Calculated properties

non-crystalline InGaZnO4, Zn atom (neighbours O at 1.90, 2.02, 2.03, 2.15 and 2.35 Å; nearest metal Zn at 2.72 Å; 3.85 Å from the defect) at interstitial H (charge 0; as H on metal; nearest metals Zn at 1.7 Å, Ga at 2.2 Å, Zn at 2.8 Å, Ga at 2.8 Å and Ga at 3.0 Å) by r2SCAN (remark: a learned potential made the glass; this form is never the stable one in HSE06) => local s spin magnetization inside the PAW sphere -0.001 electrons, p-orbital spin population in the atom's PAW sphere -0.001 electrons, l = 2 spin population in the atom's PAW augmentation sphere 0.004 electrons